Computed values

With OFR2, we obtain for Nb6PdPt in Pm-3 an energy of formation of -0.30 eV per atom.